Calculated properties

Q: What does r2SCAN+U shifted to the HSE06 gap give for NiTe₆O₁₃ in R3̄, No. 148?
A: The photon energy at which the direct absorption coefficient reaches 1 μm⁻¹ is 4.25 eV, the computed energy difference ΔE (absorption onset minus band gap) is 0.06 eV, the photon energy at which the direct absorption coefficient reaches 10 μm⁻¹ is 4.34 eV, the α_direct at λ = 589 nm is 0.00 per μm and the maximum theoretical PV efficiency for a 0.5-micrometer-thick absorber (direct absorption only) is 0.0 %.